Calculated properties

Compound & Space group & System & Functional & Remark & Result \\
\hline
Ge1 O4 Si1 & #20 & - & HSE06@PBE & - & computed band gap 6.14 eV \\
Ni2 O3 S3 Y2 & #115 & - & PBEsol & - & formation energy -1.49 eV per atom \\
intermetallic CoAg & #129 & - & r2SCAN & doubtful: it includes the strain energy of another functional's geometry & formation energy 0.22 eV per atom \\
In4Ga3BN8 & Pm & - & PBE & - & hole mass (harmonic mean over directions) 0.146 m_e \\
C8 Si7 Sn1 & #160 & - & GFN1-xTB (tight binding) & - & electron effective mass 0.76 electron masses \\
magnesium indium hafnium oxide (MgIn$_2$HfO$_6$) & #164 & - & MACE-MPA-0 (machine-learned potential) & - & elastic constant C44 46.21 GPa; Poisson's ratio (Hill average) 0.369; longitudinal speed of sound in a polycrystal 5.533 km/s; transverse speed of sound in a polycrystal 2.520 km/s; elastic Debye temperature 359.7 K \\
H2 O3 Se1 & #1 & at 2 GPa & rev-vdW-DF2 & - & electron effective mass 1.03 electron masses \\
scandium aluminum nitride (Sc$_2$AlN$_3$) & #164 & [0001] axis strained by +1.6%, remaining dimensions unchanged & PBEsol & - & energy relative to the unstrained cell 3.739 meV/atom; uniaxial stress, positive in tension 7.576 GPa \\
calcium nickel germanide (CaNi$_2$Ge$_2$) & #139 & at the lattice parameters of CaNi$_2$Si$_2$ & PBEsol & - & density of states within about 0.2 eV of the Fermi level 0.593 states/eV per atom; Drude plasma energy (mean over directions) 5.461 eV; Drude plasma energy (in the basal plane) 5.389 eV; Drude plasma energy (along c) 5.602 eV; resistivity times mean free path, ρλ (mean over directions) 9.162 10⁻¹⁶ Ω m²; resistivity times mean free path, ρλ (in the basal plane) 8.660 10⁻¹⁶ Ω m² \\
titanium germanide (TiGe) & #225 & - & MACE-MPA-0 (machine-learned potential) & - & volume 17.0 Å³ per atom \\
Mo2 S1 Se3 & - & two-dimensional structure & PBEsol & doubtful & electron affinity 3.75 eV \\
barium yttrium sulfide (Ba$_3$Y$_2$S$_6$) & #139 & - & PET-MAD-S 1.6+D3(BJ) (machine-learned potential) & doubtful: the cell is unstable against strain in DFT & shear modulus (Hill average) 19.43 GPa; Young's modulus (Hill average) 51.33 GPa; elastic constant C11 80.82 GPa; elastic constant C12 41.85 GPa; elastic constant C13 25.96 GPa; elastic constant C33 81.99 GPa \\
antifluorite lithium telluride & #225 & at 6 GPa & WC & - & computed band gap 2.09 eV \\
ZrHfO4 & P-4m2 & -1% biaxial strain in the (001) plane & PBEsol & - & lattice constant a 3.533 Å; lattice constant c 5.177 Å; density 8.572 g/cm³; mean distance to the nearest neighbour 2.057 Å; shortest distance from O to its first shell of neighbours 2.052 Å; longest distance from O to its first shell of neighbours 2.063 Å \\
B1 In1 Sb2 & #115 & (001) biaxial strain, ε = -2% & PBE & without LO-TO splitting & highest zone-center phonon 488 cm⁻¹ \\
YScAl2N4 & Pmmm & - & HSE03 & - & computed smallest direct gap 1.670 eV \\
zirconium vanadium nitride (Zr$_3$VN$_4$) & #221 & (001) biaxial strain, ε = +1% & PBE & - & magnetic moment 0.00 μB per atom \\
Sb4 Si3 & #176 & +1.5% uniaxial strain parallel to [1$\bar{1}$00] & PET-OMAD-S (machine-learned potential) & - & energy relative to the unstrained cell 0.473 meV/atom; uniaxial stress, positive in tension 0.336 GPa \\
potassium lithium telluride (KLiTe$_2$) & #194 & at 1.5 GPa & PBEsol & - & lattice constant a 4.758 Å; lattice constant c 12.90 Å; density 3.954 g/cm³; mean distance to the nearest neighbour 2.969 Å; shortest distance from Li to its first shell of neighbours 3.071 Å; longest distance from Li to its first shell of neighbours 3.071 Å \\
In2 N1 P1 & #156 & - & r2SCAN & - & volume 20.4 Å³ per atom \\
indium aluminum nitride (In$_3$AlN$_4$) & #6 & (100) biaxial strain, ε = +1.5% & r2SCAN+D4 & - & electron effective mass 0.10 electron masses \\
GST124 (GeSb$_2$Te$_4$) & #166 & (0001) biaxial strain, ε = +1% & PBEsol & - & strain normal to the (0001) plane -1.143 % \\
In1 Sb1 Se3 & #160 & (0001) biaxial strain, ε = -0.75% & MACE-MPA-0+D3(BJ) (machine-learned potential) & - & energy relative to the unstrained cell 0.842 meV/atom; mean in-plane stress, positive in tension -0.715 GPa \\
intermetallic W$_6$IrPt & #123 & - & r2SCAN & doubtful: it includes the strain energy of another functional's geometry & formation energy 0.06 eV per atom \\
niobium nickel tin silicide (Nb$_8$Ni$_2$SnSi) & #89 & - & PET-MAD-S 1.6 (machine-learned potential) & - & volume 16.9 Å³ per atom \\
tin lead germanide (SnPbGe$_2$) & #115 & (110) biaxial strain, ε = -1% & PW91 & - & energy relative to the unstrained cell 1.191 meV/atom; mean in-plane stress, positive in tension -0.638 GPa \\
HgBi3 & Pm-3m & - & PBE & - & density of states within about 0.2 eV of the Fermi level 0.639 states/eV per atom \\
thallium manganese hafnium fluoride (TlMnHf$_2$F$_{11}$) & #12 & - & PBE+U & - & lattice constant a 9.658 Å; lattice constant b 7.320 Å; lattice constant c 7.787 Å; β of the conventional cell 115.0 ° \\
Br1 Ge2 N1 & #31 & - & GLLB-SC & - & computed band gap 1.40 eV \\
half-Heusler HfNiPb & - & - & PBEsol & - & formation energy -0.39 eV per atom \\
Pt2AgZn & Pmmm & +2% biaxial strain in the (100) plane & r2SCAN & doubtful & energy relative to the unstrained cell 9.021 meV/atom \\
sodium tantalate (NaTaO$_3$) & #62 & - & r2SCAN & - & electron effective mass 1.43 electron masses \\